Calculated properties

crystal	system	functional	remark	result
amorphous In-Ga oxide (In:Ga = 1:5)	O atom (bonded to 2 In and 2 Ga at 1.84 to 2.52 Å), defect-free, quenched sample 3	LAK on r²SCAN geometries	such values missed their lab check; a learned potential made the glass	quadrupole coupling C_Q of ¹⁷O 3.28 MHz
amorphous InGaO_x (In/Ga = 1/2)	O atom (bonded to 1 In and 3 Ga; to 1 In and 2 Ga without the defect; 2.75 Å from the defect) at an O vacancy holding one H (charge -1; as H on metal; the missing O was bonded to 3 In and 1 Ga; nearest metals Ga at 1.8 Å, In at 2.2 Å, In at 2.4 Å, In at 2.7 Å and Ga at 2.8 Å)	HSE06 on r²SCAN geometries	such values missed their lab check; a learned potential made the glass; metals trap two of the electrons, and in HSE06 such forms are almost never as stable as charge +1; includes a lasting rearrangement of the glass	quadrupole coupling C_Q of ¹⁷O 2.68 MHz
amorphous GaZnO_x (Ga/Zn = 5/1)	O atom (bonded to 2 Ga and 1 Zn; 3.22 Å from the defect) at interstitial H (charge -1; as a hydroxyl; nearest metals Ga at 2.5 Å, Zn at 2.5 Å, Ga at 2.6 Å, Ga at 2.7 Å and Ga at 2.9 Å)	LAK on r²SCAN geometries	such values missed their lab check; a learned potential made the glass; metals trap two of the electrons	quadrupole coupling C_Q of ¹⁷O 5.22 MHz
amorphous indium gallium zinc oxide with an atomic ratio of In:Ga:Zn = 2:1:2	O atom (bonded to 2 In, 1 Ga and 1 Zn; to 1 In, 1 Ga and 1 Zn without the defect; 2.45 Å from the defect) at an O vacancy holding one H (charge -1; as H on metal; the missing O was bonded to 2 In and 1 Ga; nearest metals Ga at 1.6 Å, In at 1.6 Å, In at 2.8 Å, Ga at 3.2 Å and Zn at 3.5 Å)	LAK on r²SCAN geometries	such values missed their lab check; a learned potential made the glass; it may ionize in a larger cell; metals trap two of the electrons, and in HSE06 such forms are almost never as stable as charge +1	quadrupole coupling C_Q of ¹⁷O 1.03 MHz
amorphous indium gallium zinc oxide with an atomic ratio of In:Ga:Zn = 3:1:2	O atom (bonded to 3 In and 1 Zn; 3.06 Å from the defect) at interstitial H (charge -1; as H on metal; nearest metals Zn at 1.7 Å, In at 1.8 Å, In at 2.8 Å, In at 2.8 Å and Ga at 3.4 Å)	LAK on r²SCAN geometries	such values missed their lab check; a learned potential made the glass; usually not the lowest form at this charge; the sign means little, as η is near 1	quadrupole coupling C_Q of ¹⁷O -1.65 MHz
amorphous indium gallium zinc oxide with an atomic ratio of In:Ga:Zn = 1:4:1	O atom (bonded to 1 In and 2 Ga at 1.90 to 2.08 Å), melt-quench model no. 5, without defects	r²SCAN with semicore states	such values missed their lab check; a learned potential made the glass	quadrupole coupling C_Q of ¹⁷O 5.53 MHz
amorphous indium gallium zinc oxide with an atomic ratio of In:Ga:Zn = 4:1:1	O atom (bonded to 4 In; 3.93 Å from the defect) at an O vacancy holding two H (charge 0; as two H on metals; the missing O was bonded to 4 In; nearest metals In at 2.1 Å, In at 2.2 Å, In at 2.3 Å, In at 2.4 Å and Ga at 3.2 Å)	LAK on r²SCAN geometries	such values missed their lab check; a learned potential made the glass; the sign means little, as η is near 1	quadrupole coupling C_Q of ¹⁷O -1.80 MHz
amorphous indium gallium zinc oxide with an atomic ratio of In:Ga:Zn = 5:1:6	O atom (of a hydroxyl; neighbours In at 2.18 Å (which has 5 O), In at 2.22 Å (6 O), In at 2.55 Å (6 O); H at 0.971 Å; 0.97 Å from the defect) at interstitial H (charge +1; as a hydroxyl; nearest metals In at 2.6 Å, In at 2.7 Å, In at 2.7 Å, Zn at 2.9 Å and Ga at 2.9 Å)	HSE06 on r²SCAN geometries	such values missed their lab check; a learned potential made the glass; includes a lasting rearrangement of the glass	quadrupole coupling C_Q of ¹⁷O -5.87 MHz; field-gradient asymmetry η 0.75
amorphous In-Zn oxide (In:Zn = 1:2)	O atom (bonded to 4 Zn; 2.78 Å from the defect) at interstitial H (charge -1; as H on metal; nearest metals Zn at 1.6 Å, In at 1.9 Å, Zn at 2.1 Å, Zn at 2.6 Å and Zn at 3.2 Å)	HSE06 on r²SCAN geometries	such values missed their lab check; a learned potential made the glass; usually not the lowest form at this charge	quadrupole coupling C_Q of ¹⁷O 1.94 MHz
a-In2O3	O atom (bonded to 4 In; 2.65 Å from the defect) at interstitial H (charge +1; as a hydroxyl; nearest metals In at 2.4 Å, In at 2.6 Å, In at 2.7 Å, In at 2.9 Å and In at 3.0 Å)	DFT-r2SCAN	such values missed their lab check; a learned potential made the glass	quadrupole coupling C_Q of ¹⁷O -2.11 MHz; field-gradient asymmetry η 0.83
amorphous InGaO_x (In/Ga = 2/1)	O atom (bonded to 1 In and 2 Ga at 1.85 to 2.15 Å), melt-quench model no. 3, without defects	r²SCAN with semicore states	such values missed their lab check; a learned potential made the glass	quadrupole coupling C_Q of ¹⁷O 3.07 MHz
amorphous InZnO_x (In/Zn = 5/1)	O atom (bonded to 3 In and 1 Zn; 2.94 Å from the defect) at interstitial H (charge +1; as a hydroxyl; nearest metals In at 2.6 Å, In at 2.8 Å, In at 2.9 Å, In at 2.9 Å and In at 3.1 Å)	DFT-r2SCAN	such values missed their lab check; a learned potential made the glass	quadrupole coupling C_Q of ¹⁷O 2.95 MHz; field-gradient asymmetry η 0.78
a-Ga2O3	O atom (bonded to 3 Ga at 1.86 to 1.92 Å) (the higher in coupling of 2 such), melt-quench model no. 7, without defects	r²SCAN with semicore states	such values missed their lab check; a learned potential made the glass	quadrupole coupling C_Q of ¹⁷O 7.41 MHz
amorphous indium gallium zinc oxide with an atomic ratio of In:Ga:Zn = 5:1:3	O atom (bonded to 3 In and 1 Zn; 2.47 Å from the defect) at an O vacancy holding one H (charge +1; as H on metal; the missing O was bonded to 3 In and 1 Zn; nearest metals Zn at 1.9 Å, In at 2.1 Å, In at 2.2 Å, In at 2.8 Å and Zn at 3.0 Å)	HSE06 on r²SCAN geometries	such values missed their lab check; a learned potential made the glass	quadrupole coupling C_Q of ¹⁷O 4.48 MHz
amorphous InZnO_x (In/Zn = 2/1)	O atom (bonded to 1 In and 2 Zn; 3.54 Å from the defect) at interstitial H (charge -1; as a hydroxyl; nearest metals In at 2.2 Å, In at 2.5 Å, Zn at 2.5 Å, In at 2.9 Å and Zn at 3.2 Å)	LAK on r²SCAN geometries	such values missed their lab check; a learned potential made the glass; it may ionize in a larger cell; metals trap two of the electrons, and in HSE06 such forms are almost never as stable as charge +1	quadrupole coupling C_Q of ¹⁷O 2.24 MHz
amorphous GaZnO_x (Ga/Zn = 1/2)	O atom (bonded to 1 Ga and 3 Zn; 2.95 Å from the defect) at an O vacancy holding one H (charge +1; as H on metal; the missing O was bonded to 1 Ga and 2 Zn; nearest metals Ga at 1.7 Å, Zn at 1.9 Å, Zn at 3.3 Å, Zn at 3.3 Å and Ga at 3.3 Å)	DFT-r2SCAN	such values missed their lab check; a learned potential made the glass	quadrupole coupling C_Q of ¹⁷O 2.53 MHz; field-gradient asymmetry η 0.80